DFT results

r2SCAN+rVV10 run on CsSrI₂Cl (#62) finished: V/N = 43.7 Å^3/atom
r2SCAN+U run on Na₂MnCl₆ (#14) finished: V/N = 22.9 Å^3/atom